DFT results

LDA run on ScInGa2O6 in R3, neutral Sc vacancy, 40-atom cell, from the pure elements (remark: doubtful: it includes the strain energy of another functional's geometry) finished: defect formation energy = 13.77 eV
r2SCAN run on θ-TaN, Zr_Ta, 1 in 18 finished: substitution energy = -0.16 eV
PBEsol run on AgCu2Sn in Cmcm, (001) surface, 8.8 Å film finished: work function = 4.58 eV
r2SCAN run on Hf2CO in R-3m, Ti substituting for Hf, 1 in 14 finished: substitution energy = -0.07 eV